Simulation summary

Within DFT (LDA), RbPt₂Se₂S (C2/m) (remark: doubtful: it includes the strain energy of another functional's geometry) is found to have an energy of formation of -0.6 eV/atom.
Within DFT-r2SCAN, SrRu₂SiP (I4mm) is found to have an energy of formation of -0.9 eV/atom.
Cu3VSTe3 (R3m) was studied in DFT (LDA) (remark: doubtful: it includes the strain energy of another functional's geometry), where its energy of formation equals -0.3 eV/atom.
Ba2MgZn3Si4 (P-4m2) was studied in r²SCAN+SOC, where its energy of formation equals -0.3 eV/atom.
Within PET-OMat-S (machine-learned potential), SrCaCuN (Cmcm) is found to have an energy of formation of -0.5 eV/atom.
In₂Al₃P₃As₂ (Cm) was studied in r²SCAN+D3(BJ)-ATM, where its energy of formation equals -0.5 eV/atom.
Within LAK, ordered SnTe₀.₂₅Se₀.₇₅ (Pm3̄m) (remark: doubtful: it includes the strain energy of another functional's geometry) is found to have an energy of formation of -0.2 eV/atom.
Within r²SCAN+D3(BJ), ordered GaTe₀.₆₂₅S₀.₃₇₅ (Pm) is found to have an energy of formation of -0.5 eV/atom.
Within DFT-PBEsol, Mn₂Fe₂Pt₄Ni₅ (Cm) is found to have an energy of formation of -0.1 eV/atom.
Ba₂LiAgHfS₅ (P1̄) was studied in mBEEF (remark: doubtful: it includes the strain energy of another functional's geometry), where its energy of formation equals -1.7 eV/atom.
Within DFT-PBEsol, V₅Mo₇ (C2/m) is found to have an energy of formation of -0.1 eV/atom.
ytterbium tantalate (P2/c) was studied in SevenNet-0+D3(BJ) (machine-learned potential), where its energy of formation equals -2.8 eV/atom.